Calculations on an O atom (in C4H12NO3Si; bonded to 2 O; accepting an H bond from O) of the adsorbed product of the step O-SiH2(NHtBu)* + O3 → O-SiH(NHtBu)(OOOH)* (earlier: SiH2(NHtBu)2 binds at O-H and loses NHtBu as tBuNH2) on α-cristobalite SiO2(101) with 4.9 single silanols per nm² (coverage 0.61 per nm²) with r2SCAN on r2SCAN+rVV10 geometries (remark: the product may have lower forms) yield a Bader charge of O (ground state) of -0.06 e.